Computed values

We ran SOGGA on orthorhombic Hf3ScGe4Sb4 (Pmm2) (remark: doubtful: it includes the strain energy of another functional's geometry) and found that its total-energy difference E − E(ordered I4mm) is 1.820 meV atom⁻¹.

When tetragonal VWMoPd (P4mm) (P4mm-ordered, unlike-pair fraction 43%) is calculated with SOGGA (remark: doubtful: it includes the strain energy of another functional's geometry), the total-energy difference E − E(ordered I4mm) is -32.46 meV atom⁻¹.

When orthorhombic BaSrMgS2I2 (Cmcm) is calculated with vdW-DF-cx (remark: doubtful: it includes the strain energy of another functional's geometry), the total-energy difference E − E(ordered I4mm) is 2.181 meV atom⁻¹.

When orthorhombic ordered KCaAs0.25P0.75 (Amm2) is calculated with PBE0 (remark: doubtful: it includes the strain energy of another functional's geometry), the total-energy difference E − E(ordered I4mm) is 0.104 meV atom⁻¹.

When orthorhombic Pt2CoPdNi4Si4 (Pmm2) is calculated with r2SCAN+SOC (remark: doubtful: it includes the strain energy of another functional's geometry), the total-energy difference E − E(ordered I4mm) is -8.595 meV atom⁻¹.

When orthorhombic BaSrHfS4 (Cmmm) is calculated with rev-vdW-DF2, the total-energy difference E − E(ordered I4mm) is 0.197 meV atom⁻¹.

We ran HSE06 hybrid DFT on triclinic Ti4NbW3Cu4 (P-1) (remark: doubtful: it includes the strain energy of another functional's geometry) and found that its total-energy difference E − E(ordered I4mm) is 1.282 meV atom⁻¹.

When GdCoPbSi2 (C2) is calculated with PET-OMat-S (machine-learned potential), the total-energy difference E − E(ordered I4mm) is -6.278 meV atom⁻¹.

When NbMoCo (P1) is calculated with r2SCAN meta-GGA (remark: doubtful: it includes the strain energy of another functional's geometry), the total-energy difference E − E(ordered I4mm) is 63.04 meV atom⁻¹.

We ran SG4 on monoclinic SrRh2SiGe (Cm) (remark: doubtful: it includes the strain energy of another functional's geometry) and found that its total-energy difference E − E(ordered I4mm) is 3.935 meV atom⁻¹.

When orthorhombic PdRh3Ni4As2P2 (Pmm2) is calculated with SevenNet-l3i5 (machine-learned potential), the total-energy difference E − E(ordered I4mm) is -18.27 meV atom⁻¹.